## electron-induced loss of a singly charged fluorine cation from gas-phase ReF3 leaving neutral ReF2 and 2 free electrons
PBE0-D3(BJ)//ωB97X-D3(BJ) results
remark: not checked against measurements
thermochemical threshold E_th(0 K): 21.96 eV

## gas-phase dissociative electron attachment e⁻ + W(CO)5(NCMe) → W(CO)4(NCMe)⁻ + CO, NCMe: acetonitrile
r2SCAN-D4//ωB97X-D3(BJ) results
remark: not checked against measurements
thermochemical threshold E_th(0 K): 0.46 eV

## gas-phase electron-impact dissociative ionization Ru(CO)2(PF3) + e⁻ → CO⁺ + Ru(CO)(PF3) + 2e⁻
PBE0-D3(BJ)//ωB97X-D3(BJ) results
remark: not checked against measurements; a ground state's spin is unsure
thermochemical threshold E_th(0 K): 15.80 eV

## the gas-phase dissociative ionization e⁻ + SeBr → Se + Br⁺ + 2 e⁻
PBE0-D3(BJ)//ωB97X-D3(BJ) results
remark: not checked against measurements
thermochemical threshold E_th(0 K): 14.20 eV